Simulation summary

orthorhombic Mg5Cu6Zn (#71) was studied in r2SCAN, where its mean Bader charge (Mg) equals 1.55 e, its mean Bader charge (Cu) equals -1.29 e and its mean Bader charge (Zn) equals -0.03 e.